{"compound": "Mo(110) (clean surface)", "system": "surface Mo atom (bonded to 10 Mo, and to 2 C of the adsorbate; 0.1 Å above the adsorbate-free surface's top heavy atom) beside the adsorbed product of the step aniline → NHPh* + H* (aniline dissociates at a bond to H), 0.89 nm⁻² coverage", "method": "r2SCAN+rVV10", "remark": "the product may have lower forms", "shortest Mo-Mo bond distance [Å]": 2.70, "largest bond length d(Mo–Mo) [Å]": 3.19, "length of the shortest molybdenum–carbon bond to the adsorbate [Å]": 2.25, "Mo-C bond length to adsorbate (max) [Å]": 2.64}